Q: What does r²SCAN ΔSCF on r²SCAN+rVV10 geometries give for a surface Hf atom (bonded to 4 O, and to C and F of the adsorbate; 0.8 Å below the adsorbate-free surface's top heavy atom) beside intact adsorbed hexafluorobutadiene on pristine (001) facet of m-HfO2 (adsorbate coverage of 0.95 per nm²) (remark: its lab check passed, but had no case like this; the surface is metastable, as it has a lower form; its calibration, in a metal, may not carry over; at best metastable, as a reacted form is lower; a bond of the surface opens; less sure for a transition metal in a compound)?
A: The BE(Hf 4f7/2) relative to E_vac of the surface prior to adsorption (single-line experimental calibration) is 21.99 eV.